crystal, space group, functional, result
V3SeBr7, Cm, r²SCAN+U+rVV10, energy above the convex hull 57 meV atom⁻¹; calculated density 4.59 g/cm³
Fr2LiCmBr6, Fm-3m, r²SCAN+rVV10, Cm 6d orbital occupancy per atom 1.8; Cm 5f orbital occupancy per atom 7.1; occupied Cm 5f band center relative to the VBM -1.70 eV; number of electrons in occupied 4p states per Br atom 5.5; normalized first moment of the occupied Br 4p projected density of states about the VBM -1.26 eV
RbPuP2S7, P21/c, r²SCAN shifted to the HSE06 gap, n(589 nm) at 5° from the a axis 2.08; refractive index along the b axis at 589 nm 2.12; refractive index approximately perpendicular to (001) at a wavelength of 589 nm 2.17
Cs2ScU3O12, R-3m, r2SCAN, principal EFG component V_zz at the Cs site 0.83 ×10²¹ V/m²; EFG asymmetry (Cs) 0.00; Cs NQCC (absolute value) 0.069 MHz; highest Cs NQR frequency 0.015 MHz; principal EFG component V_zz at the Sc site 1.01 ×10²¹ V/m²; EFG asymmetry (Sc) 0.00
NpBr4, P2/c, r²SCAN+rVV10, number of electrons in occupied 6d states per Np atom 2.2; number of electrons in occupied 5f states per Np atom 3.9; normalized first moment of the occupied Np 5f projected density of states about the VBM -0.85 eV; number of electrons in occupied 4p states per Br atom 5.2; normalized first moment of the occupied Br 4p projected density of states about the VBM -1.87 eV
C26H24MnN6O2S2, P-1, r²SCAN+rVV10, principal EFG component V_zz at the Mn site 7.95 ×10²¹ V/m²; EFG asymmetry (Mn) 0.22; Mn NQCC (absolute value) 63.4 MHz; highest Mn NQR frequency 18.8 MHz; principal EFG component V_zz at the O site -18.2 ×10²¹ V/m²; EFG asymmetry (O) 0.29
EuSnSi3O9, P-6c2, r2SCAN, magnetic polarization J 0.44 T
KAgSe, P4/nmm, r²SCAN+rVV10, ab-plane hole mass 0.60 mₑ
KGaCr2O8, P-3, r2SCAN, m_e* (∥ ab) 2.1 mₑ; c-axis electron effective mass 3.2 mₑ
SrMg3Pd2, P6/mmm, r2SCAN, "ħω_p (intraband, unscreened) 5.54 eV; minimum principal-axis bare plasma energy ħω_p,min 4.65 eV; lowest volume plasmon energy E_p 7.73 eV; quasi-static Q_LSPR (−ε_1/ε_2) at 633 nm 1.9; solar absorptance of an opaque sample 27 %; daylight transmission at 10 nm thickness 53 %"
BaCuAs2, Fmm2, r2SCAN, reflectance dip wavelength 500 nm; R_min at the reflectivity dip 32 %
MnTi(PO4)2, P21/m, r²SCAN+U, mean atomic volume 12 Å³ per atom
RbLiV2O6, C2/c, r2SCAN, energy separation between the two highest valence bands 0.00 eV
Pd6Pt5Cu, Cmmm, r2SCAN, plasma frequency ω_p 4.61 eV; √⟨v_F²⟩ 2.80 ×10⁵ m/s; ρλ 8.01 ×10⁻¹⁶ Ω m²; min. plasma freq. 4.03 eV; max. plasma freq. 4.95 eV; resistivity–mean free path product along the best axis 7.26 ×10⁻¹⁶ Ω m²
YNiCuSn, F-43m, r2SCAN, number of electrons in occupied 5s states per Sn atom 1.3; centre of gravity of the occupied Sn 5s states with respect to the Fermi energy -8.21 eV; number of electrons in occupied 5p states per Sn atom 3.2; centre of gravity of the occupied Sn 5p states with respect to the Fermi energy -3.26 eV
Hf4MnPd15, P4/mmm, r2SCAN, number of electrons in occupied 5d states per Hf atom 2.7; centre of gravity of the occupied Hf 5d states with respect to the Fermi energy -3.40 eV; number of electrons in occupied 3d states per Mn atom 5.4; centre of gravity of the occupied Mn 3d states with respect to the Fermi energy -2.99 eV; number of electrons in occupied 4d states per Pd atom 9.3; centre of gravity of the occupied Pd 4d states with respect to the Fermi energy -3.22 eV
NaPb2BiBr8, P2/m, r²SCAN+rVV10, energy above the convex hull 37 meV atom⁻¹; cohesive energy 2.88 eV/atom; calculated density 5.17 g/cm³; E_form (SOC) -0.986 eV/atom
BaCu2(AsO4)2, P21/c, r2SCAN, elastic tensor component C11 114 GPa; elastic tensor component C12 62.3 GPa; elastic tensor component C13 54.3 GPa; elastic tensor component C22 65.2 GPa; elastic tensor component C23 33.5 GPa; elastic tensor component C33 116 GPa
AgZnRuF6, P-31c, r2SCAN, band-gap shift per unit pressure -23.3 meV/GPa; theoretical V(dE_g/dV) 1.15 eV; theoretical volume deformation potential of the minimum direct band gap 1.15 eV; logarithmic derivative of the magnetic moment with respect to volume 0.09; B 49.4 GPa
K2Ce2S5, Cmce, r²SCAN+rVV10, heat of formation -1.9 eV/atom
ordered Hf0.5Zr0.5Cu3, Pmm2, r2SCAN, theoretical E_gap 0.0 eV
KPuF4, P4/mmm, r2SCAN, electron DOS effective mass 16 mₑ; effective DOS N_c (T = 300 K) 1.6e+21 cm⁻³; separation between the lowest conduction band and the next one of the same spin 0.01 eV; hole DOS mass m_dh 48 mₑ; effective density of states at the valence band edge at 300 K 8.5e+21 cm⁻³; E(VB) − E(VB−1) in the spin channel of the valence-band maximum 0.00 eV
C21H14INO2S, P-1, r²SCAN+rVV10, number of electrons in occupied 2p states per N atom 3.6; normalized first moment of the occupied N 2p projected density of states about the VBM -3.79 eV; number of electrons in occupied 3p states per S atom 1.6; normalized first moment of the occupied S 3p projected density of states about the VBM -7.62 eV; number of electrons in occupied 5p states per I atom 4.9; normalized first moment of the occupied I 5p projected density of states about the VBM -1.52 eV
Rb2CuHgCl5, Cmc21, r²SCAN+rVV10, avg. Bader vol. (Rb) 26.6 Å^3; avg. Bader vol. (Cu) 15.7 Å^3; avg. Bader vol. (Hg) 20.4 Å^3; avg. Bader vol. (Cl) 31.2 Å^3